First-principles data

[GGA-PBEsol] InGa₅N₅As in P3m1: volume = 13.6 Å³/atom
[DFT-LDA] Mg₃Cd₂HgS₆ in P3m1: calculated bandgap = 0.96 eV
[HSE06 hybrid DFT] Y₃ZrN₄ in Cmmm (remark: doubtful: it includes the strain energy of another functional's geometry): ΔHf = -1.85 eV per atom
[DFT-LDA] Cd2Be2SSe3 in P3m1 (remark: doubtful: it includes the strain energy of another functional's geometry): ΔHf = -0.62 eV per atom
[r2SCAN+D3(BJ)] BeSe in P4/nmm, -0.5% uniaxial strain along [100]: lowest zone-centre optic mode frequency (negative when imaginary) = 138.2 cm⁻¹
[PET-MAD-S 1.6 (machine-learned potential)] Rb₂KCl₃ in P3̄m1: volume = 34.4 Å³/atom
[SCAN] Nb2GaC in R-3m: density of states within about 0.2 eV of the Fermi energy = 0.428 states/eV per atom, ⟨vF⟩ = 5.097 10⁵ m/s, total-energy difference E − E_R3m = 94.92 meV per atom
[HSE06 hybrid DFT] Ga₃BN₂As₂ in Cm: ΔHf = -0.17 eV per atom